First-principles data

Calculations on post-perovskite calcium tin oxide with DFT-PBEsol yield an energy relative to the R-3 structure of 23.50 meV/atom.